PBE0-D3(BJ)//ωB97X-D3(BJ) run on gaseous NiI(NH2), name: amidoiodonickel (remark: not checked against measurements) finished: vertical ionization energy = 8.93 eV, adiabatic electron affinity = 2.07 eV